Computed values

ordered MoS0.5Se1.5 [No. 11] / vdW-DF (remark: doubtful) / electron band mass 0.59 m₀
beta-indium monoselenide / PBE+D3(BJ) / electron band mass 0.07 m₀ [experiment: InSe (phase not stated): electron mass 0.143 m_e]
antimony trisulfide, two-dimensional (2D) nanosheet / PBE+D3 / electron band mass 0.21 m₀
beta-Li2SO4 [P21/c] / DFT-r2SCAN / electron band mass 0.63 m₀
ScBiO2Se [Cmcm] / DFT-PBEsol / electron band mass 0.51 m₀
ordered Hf0.5Zr0.5Si0.5Ge0.5O4 [No. 119] / DFT (LDA) (remark: doubtful) / electron band mass 1.85 m₀
3R-MoS2 [R3m], sheet, 2 layers / PBE+D3(BJ) (remark: doubtful) / electron band mass 0.76 m₀
YSbO4 [No. 13] / DFT-PBE / electron band mass 0.45 m₀
In2SeS [R3m], sheet, 3 layers / rVV10 / electron band mass 0.15 m₀
magnesium sulfate [No. 63] / r2SCAN+D4 / electron band mass 0.51 m₀
δ-gallium selenide [No. 186] / DFT (LDA) / electron band mass 0.09 m₀ [experiment: GaSe (phase not stated): electron mass 0.5 m_e (in the basal plane)]
NaH3SeO5 [No. 9] / r2SCAN+D4 / electron band mass 0.63 m₀
ordered GeTe0.75Se0.25 [No. 160] / DFT-PBE (remark: doubtful) / electron band mass 0.19 m₀
In2GaAlN4 [Cm] / DFT-PBE / electron band mass 0.11 m₀
aluminum gallium sulfide (AlGaS3) [No. 161] / DFT-PBE / electron band mass 0.16 m₀
indium aluminum oxide (InAlO3) [No. 8] / DFT-PBE / electron band mass 0.26 m₀
Al2NP [No. 31] / SCAN (remark: doubtful) / electron band mass 0.38 m₀
rhombohedral antimony triiodide [No. 148], two-dimensional (2D) nanosheet, thickness of 2 layers / DFT (LDA) / electron band mass 0.32 m₀
cesium lithium vanadium oxide (Cs2LiVO4) [No. 36] / DFT-PBE / electron band mass 3.68 m₀
ordered Hf0.5Ti0.5NBr0.75Cl0.25 [No. 6] / optB88-vdW (remark: doubtful) / electron band mass 0.52 m₀
Al4SiO8 [No. 12] / DFT-PBE / electron band mass 0.39 m₀
Al5P2As3 [I-4m2] / DFT-r2SCAN (remark: doubtful) / electron band mass 0.37 m₀
boron nitride [No. 187], two-dimensional (2D) nanosheet, thickness of 3 layers / r2SCAN+rVV10 / electron band mass 0.49 m₀
NaCuHgI4 [P222] / DFT-PBE / electron band mass 0.30 m₀